DFT results

## amorphous Al$_{2}$O$_{3}$ surface with an OH density of 7.2 nm⁻², reaction [C2H5O]* + Mo(NtBu)2(NMe2)2 → NMe2* + [C2H5O]Mo(NtBu)2(NMe2) (Mo(NtBu)2(NMe2)2 = bis(tert-butylimido)bis(dimethylamido)molybdenum) at a full inhibitor layer of ethanol (bound by EtOH + OH* → C2H5O* + H2O; 5.4 per nm²), less one molecule per cell,, at a gas pressure of 10 Pa, in a 1.11 nm² simulation cell
transition-state theory on r2SCAN+rVV10 results
remark: not checked against measurements; crowded by its periodic images; from a constrained structure, not a true saddle; in the adsorbed product the ligand only bridges to the surface; one patch of a glass that a learned potential made; the constraint may raise the top; the slab has a lower form; with estimated vibrations
base-10 logarithm of the per-site net rate in s⁻¹ at 150 °C, assuming no competing reactions: -16.2
base-10 logarithm of the per-site net rate in s⁻¹ at 250 °C, assuming no competing reactions: -14.2
base-10 logarithm of the per-site net rate in s⁻¹ at 350 °C, assuming no competing reactions: -12.8

## bare Mo(110) surface, reaction MoO2Cl2 → MoOCl2* + O* at a full inhibitor layer of (dimethylamino)dimethyl(octyl)silane (bound by SiMe2(nOct)(NMe2) → SiC12H28N* + ½ H2; 2.6 per nm²), at a gas pressure of 10 Pa, in a 1.54 nm² simulation cell
transition-state theory on rev-vdW-DF2//r2SCAN+rVV10 results
remark: not checked against measurements; from a constrained structure, not a true saddle; other bonds change too; the adsorbed precursor is ionized, so this holds only at about one per cell; the top may be a constrained point on the way into the layer; with estimated vibrations
base-10 logarithm of the per-site net rate in s⁻¹ at 250 °C, assuming no competing reactions: 1.1
base-10 logarithm of the per-site net rate in s⁻¹ at 400 °C, assuming no competing reactions: 0.7
base-10 logarithm of the per-site net rate in s⁻¹ at 550 °C, assuming no competing reactions: 0.5

## amorphous SiO$_{2}$ surface with an OH density of 4.1 nm⁻², reaction O-H* + Ru(acac)3 → O-Ru(acac)2* + Hacac (Ru(acac)3 = tris(acetylacetonato)ruthenium) at a full inhibitor layer of (dimethylamino)trimethylsilane (bound by SiMe3(NMe2) + H* → SiC3H9* + C2H7N; 2.8 per nm²), less one molecule per cell,, at a gas pressure of 10 Pa, in a 1.45 nm² simulation cell
transition-state theory on optB88-vdW//r2SCAN+rVV10 results
remark: not checked against measurements; crowded by its periodic images; from a constrained structure, not a true saddle; one patch of a glass that a learned potential made; the slab has a lower form; the top may be a constrained point on the way into the layer; with estimated vibrations
base-10 logarithm of the per-site net rate in s⁻¹ at 150 °C, assuming no competing reactions: -11.8
base-10 logarithm of the per-site net rate in s⁻¹ at 250 °C, assuming no competing reactions: -10.4
base-10 logarithm of the per-site net rate in s⁻¹ at 350 °C, assuming no competing reactions: -9.4

## bare W(110) surface, reaction [C2H5O]* + HfCl4 → Cl* + [C2H5O]HfCl3 at a full inhibitor layer of (3-aminopropyl)triethoxysilane (bound by APTES → SiC7H18NO2* + C2H5O*; 1.3 per nm²), at a gas pressure of 10 Pa, in a 1.48 nm² simulation cell
transition-state theory on optB88-vdW//r2SCAN+rVV10 results
remark: not checked against measurements; the reference layer relaxed to a lower form; with estimated vibrations
base-10 logarithm of the per-site net rate in s⁻¹ at 150 °C, assuming no competing reactions: -6.3
base-10 logarithm of the per-site net rate in s⁻¹ at 250 °C, assuming no competing reactions: -5.4
base-10 logarithm of the per-site net rate in s⁻¹ at 350 °C, assuming no competing reactions: -4.7